According to r2SCAN meta-GGA, Ni5Si2 (space group Cccm) has a Re ε_r at 633 nm wavelength of -3.8 and an imaginary part of the dielectric function at 633 nm of 21.
At the r2SCAN meta-GGA level, Mo1 Nb1 W1 (space group I4mm) shows an EFG V_zz (Nb) of 0.67 ×10²¹ V/m², a quadrupole asymmetry parameter for niobium of 0.00, a Nb quadrupolar coupling constant C_Q (absolute value) of 5.16 MHz, a frequency of the uppermost Nb NQR line of 0.861 MHz, an EFG V_zz (W) of -1.07 ×10²¹ V/m² and a quadrupole asymmetry parameter for tungsten of 0.00.
At the r2SCAN+rVV10 level, Ba3Au2Bi4 (space group C2/m) shows a reflectance (λ = 450 nm) of 44 %, a reflectance (λ = 550 nm) of 48 %, a reflectance (λ = 633 nm) of 46 % and a reflectance (λ = 650 nm) of 46 %.
According to r2SCAN meta-GGA, Cu5 Ga7 Sc1 (space group Imm2) has a volume-normalized absorption cross section of a small nanosphere in water (400–700 nm) of 9.1 μm²/μm³ and a volume-normalized absorption cross section of a small nanosphere in water (700–1350 nm) of 3.6 μm²/μm³.
According to r2SCAN meta-GGA, Cu1 O1 S1 Y1 (space group P4/nmm) has an effective mass of conduction electrons within the a–b plane of 0.33 m_e and an electron effective mass along c of 0.63 m_e.
According to r2SCAN meta-GGA, Sr22Nb10O47 (space group P1) has a conduction-band density-of-states effective mass of 3.0 m_e, a N_C (300 K) of 1.3e+20 per cm³, a spacing of the two lowest CBs of 0.26 eV, a m_h of 10 m_e, a hole DOS effective mass of 3.6 m_e and an effective density of states in the valence band at 300 K of 1.7e+20 per cm³.
At the r2SCAN meta-GGA level, La3 Pd1 Ru1 (space group P-1) shows a bulk modulus B of 43 GPa.
At the r2SCAN meta-GGA level, YNi3ZnB (space group P6/mmm) shows a width of the hyperbolic region of 0.00 eV and a mean imaginary part of the interband dielectric function from 800 to 2500 nm of 38.
According to r2SCAN meta-GGA, Au1 Sn1 (space group Fddd) has a shortest Au–Sn distance of 2.82 Å.
According to HSE06 hybrid DFT, Sc3CrS6 (space group R-3) has a calculated E_g (direct) of 1.96 eV.
At the r2SCAN meta-GGA level, B10 Cs2 K2 O17 (space group C2/c) shows an EFG V_zz (Cs) of -6.85 ×10²¹ V/m², a quadrupole asymmetry parameter for cesium of 0.42, a Cs quadrupolar coupling constant C_Q (absolute value) of 0.568 MHz, a frequency of the uppermost Cs NQR line of 0.120 MHz, an EFG V_zz (K) of 3.02 ×10²¹ V/m² and a quadrupole asymmetry parameter for potassium of 0.98.
At the r2SCAN+rVV10 level, Bi4 Ca2 Sr3 (space group P21/c) shows an effective mass of electrons along the crystallographic b axis of 0.32 m_e, an electron effective mass in a direction tilted 9 degrees from the c axis of 0.73 m_e and an effective electron mass at 9° to the a* axis of 6.7 m_e.
According to r2SCAN+U, Sn2VF6 (space group P-3m1) has a mean combined spin moment of each V atom and the polarization it induces of 3 μ_B.
At the r2SCAN+rVV10 level, Br2 Cd1 Cl2 In2 (space group C2/m) shows a volume per atom of 30 Å³/atom.
At the r2SCAN meta-GGA level, Fe4 Sc2 Si4 Zr1 (space group Immm) shows a shortest Fe–Si distance of 2.37 Å, a shortest Sc–Si distance of 2.74 Å and a shortest Zr–Si distance of 2.81 Å.
According to r2SCAN meta-GGA, VWFe4 (space group P-3m1) has a nearest-neighbour spacing d(Fe–Fe) of 2.35 Å, a shortest W–Fe distance of 2.72 Å and a shortest V–Fe distance of 2.75 Å.
At the r2SCAN+rVV10 level, C14H6Cl2F4N6 (space group P21/c) shows an EFG V_zz (Cl) of 35.8 ×10²¹ V/m², a quadrupole asymmetry parameter for chlorine of 0.09, a Cl quadrupolar coupling constant C_Q (absolute value) of 70.7 MHz and a frequency of the uppermost Cl NQR line of 35.4 MHz.
According to r2SCAN meta-GGA, Ag1 As4 Ca2 Pd3 (space group P-4m2) has a calculated VBM–CBM gap of 0.0 eV.
According to r2SCAN meta-GGA, Au1 S2 Se1 Y4 (space group P2/m) has a plasma frequency of 3.21 eV, a root-mean-square Fermi velocity of 4.08 ×10⁵ m/s, a ρ·λ of 21.0 ×10⁻¹⁶ Ω m², a minimum plasma frequency of 2.75 eV, an ω_p,max of 3.60 eV and a product of resistivity and electron mean free path along the most favourable axis of 17.4 ×10⁻¹⁶ Ω m².
At the r2SCAN+U level, Rb2NaMnO4 (space group P21/m) shows an elastic modulus c11 of 56.6 GPa, an elastic modulus c12 of 5.4 GPa, an elastic modulus c13 of 30.2 GPa, an elastic modulus c22 of 74.5 GPa, an elastic modulus c23 of 23.6 GPa and an elastic modulus c33 of 78.1 GPa.
At the r2SCAN+rVV10 level, Se3 Sm1 Yb1 (space group Cmcm) shows an imaginary part of the interband dielectric function at 0.5 eV of 21, an imaginary part of the interband dielectric function at 0.75 eV of 7.5, an imaginary part of the interband dielectric function at 1 eV of 3.0, an imaginary part of the interband dielectric function at 1.25 eV of 3.5, an imaginary part of the interband dielectric function at 1.5 eV of 1.9 and an imaginary part of the interband dielectric function at 2 eV of 1.7.
According to r2SCAN meta-GGA, Ca1 N6 Sr3 U2 (space group C2/m) has a conduction-band density-of-states effective mass of 0.72 m_e, a N_C (300 K) of 1.5e+19 per cm³, an energy of the next same-spin conduction band above the lowest conduction band of 0.30 eV, a hole DOS effective mass of 17 m_e, an effective density of states in the valence band at 300 K of 1.8e+21 per cm³ and a VB1–VB2 splitting in the spin channel of the VBM of 0.09 eV.
According to r2SCAN meta-GGA, Ag3 Al5 (space group Cm) has an imaginary part of the interband dielectric function at 3 eV of 11 and an imaginary part of the interband dielectric function at 5 eV of 2.4.
At the r2SCAN+rVV10 level, C8H8B2F4 (space group P21/c) shows an E_form of -0.8 eV/atom.